hexagonal ordered Hf₀.₅Zr₀.₅ (P-6m2, No. 187), (11-20) facet; DFT-r2SCAN; surface energy σ: 1.99 J m-2
Mg2SnSiN4 (I-42m); TASK; calculated TASK lowest direct band gap minus fundamental band gap: 0.57 eV